Calculated properties

Formula	System	Theory	Remark	Result
O₂CH⁻ formation from gaseous Al(O₂CH)₃ by electron-induced ion-pair dissociation, leaving Al(O₂CH)₂⁺	-	CCSD(T)//ωB97X-D3(BJ)	not checked against measurements	thermochemical threshold energy at 0 K 8.65 eV
the reaction AlH3(N(CH3)3)* → AlH3* + N(CH3)3* on Al-terminated RuAl(100)	-	RPBE//rev-vdW-DF2	-	activation barrier from the adsorbed reactant 0.61 eV; energy of the transition state relative to the gas-phase reactant -0.67 eV
the reaction Ti(CH3)2* + H* → Ti(CH3)* + CH4* on Si-terminated C54-TiSi2(111)	-	rev-vdW-DF2	this method puts whole depositions too far uphill	reaction energy (each species adsorbed separately) -0.53 eV
hydrolytic cleavage of the silicon–oxygen bond of the SiO₂ model compound SiF₃-OSi(OH)₂F facilitated by aqueous H₃PO₄	3 extra explicit H2O, [etchant] = 1 M, associative alternative to the lowest pathway found	r2SCAN-D4/SMD//B3LYP-D4	this method missed its lab check; rough, as a constrained structure stands in for a saddle	Gibbs energy barrier at 25 °C (largest rise from the reactants or any minimum reached first) 35.9 kJ/mol
orthorhombic Pca2_1 Hf₀.₅Zr₀.₅O₂ with Gd and Si on 6.25% and 3.12% of the cation sites and compensating V_O on 1.56% of the O sites	zero stress, one Zr₁₅Hf₁₄Gd₂SiO₆₃ SQS supercell, coherent switching path through the t-phase	PBEsol	the same calculation in r2SCAN+rVV10 missed its lab check; real films switch at far lower fields	intrinsic coercive field from the path's steepest slope (forward) 7.8 MV/cm; intrinsic coercive field from the path's steepest slope (backward) 5.4 MV/cm
MeNH2 adsorbed on Ir(111), with a quarter layer of O in fcc hollows (2×2)	adsorbed as the whole molecule, 0.98 per square nanometre	RPBE	not checked against measurements	adsorption energy (negative if bound) -0.91 eV
vapor-phase conversion of TaF₅ and CH₃ into TaF₄ and CH₃F by an abstraction mechanism	-	transition-state theory with Eckart tunneling on PW6B95-D3(BJ)//ωB97X-D3(BJ)	not checked against measurements; strong spin-orbit coupling is left out	log10 of the rate constant in cm³ molecule⁻¹ s⁻¹ (100 °C, high-pressure limit) -29.9; log10 of the rate constant in cm³ molecule⁻¹ s⁻¹ (200 °C, high-pressure limit) -26.2; log10 of the rate constant in cm³ molecule⁻¹ s⁻¹ (300 °C, high-pressure limit) -23.7; log10 of the rate constant in cm³ molecule⁻¹ s⁻¹ (400 °C, high-pressure limit) -22.0
hydroxylated monoclinic ZrO2(-111), with 4.5 bridging OH per nm²	surface Zr atom (bonded to 6 O, and to O of the adsorbate; 1.5 Å below the adsorbate-free surface's top heavy atom) beside the adsorbed product of the step (O)2Zr(C5H5)(NMe2)* + H2O → (O)2Zr(C5H5)(OH)* + HNMe2 (earlier: ZrCp(NMe2)3 binds at O-H and loses NMe2 as HNMe2, then the grafted group loses NMe2 as HNMe2 to another O-H), coverage 0.75 per nm²	r2SCAN on r2SCAN+rVV10 geometries	the product may have lower forms	Bader charge of Zr (ground state) 2.67 e; Bader charge of Zr (with the core hole, counting its charge) 2.71 e